[ωB97X-D3(BJ)] gas-phase insertion reaction of SiCl₂ with Al(CH₃)₂Cl giving Al(SiCl₃)(CH₃)₂: distance in the product between the formerly bonded Al and Cl atoms = 3.76 Å, Mayer bond order (MBO) of the cleaved Al–Cl bond in the product = 0.04, length of the newly formed Al–Si bond in the product = 2.44 Å, Mayer bond order of the new Al-Si bond in the product = 0.79, length of the newly formed Si–Cl bond in the product = 2.06 Å, Mayer bond order of the new Si-Cl bond in the product = 1.15
[ωB97X-D3(BJ)] TS of the silylation AlCl₃(g) + SiH₄(g) → Al(SiH₃)Cl₂(g) + HCl(g), singlet reaction channel: Al···Cl separation in the bond undergoing cleavage = 2.35 Å, Mayer bond order (MBO) of the Al–Cl bond being broken = 0.62, H···Si separation in the bond undergoing cleavage = 2.07 Å, Mayer bond order (MBO) of the H–Si bond being broken = 0.22, incipient Al–Si bond distance = 2.51 Å, Mayer's bond order for the nascent aluminum-silicon bond = 0.70